{"compound": "low-density a-InGaZnO₄ (ρ = 5.53 g/cm³)", "system": "O atom (neighbours Zn at 1.86 Å (which has 3 O), In at 2.03 Å (4 O), In at 2.19 Å (6 O); 2.82 Å from the defect) at an O vacancy (charge +2; the missing O was bonded to 2 In and 1 Ga; nearest metals In at 2.4 Å, In at 2.5 Å, Ga at 2.9 Å, Ga at 3.0 Å and Zn at 3.1 Å)", "method": "LAK ΔSCF on r2SCAN geometries", "remark": "not checked against measurements; a learned potential made the glass; without the cell's charged background, about 0.2 eV higher per unit of positive charge", "O 1s binding energy relative to the average for oxygen in the defect-free film [eV]": 0.42}